Formula; System; Functional; Remark; Result
O-vacancy–2H complex near the interface of an Al₂O₃ overlayer on GaN(0001); GaN(0001)/a-Al₂O₃, Ga face, interface 1, distance 1.1 Å into a-Al₂O₃; HSE06; "one site in one model; the passivant doesn't stay bonded at the defect; this method missed its lab check"; Fermi-contact term A_iso for Ga-69, atom of highest spin density, q = +3 1742.5 MHz
Ge_Al at an interfacial Al dangling bond with three N back-bonds in Si₃N₄ on the polar faces of Al₀.₂₅Ga₀.₇₅N; site in Al₀.₂₅Ga₀.₇₅N, distance to interface 1 = 0.7 Å, Al₀.₂₅Ga₀.₇₅N(0001) metal face next to Si₃N₄; HSE06; "one site in one model; this method missed its lab check"; Fermi-contact term A_iso for Ga-69, atom of highest spin density, q = -1 3103.8 MHz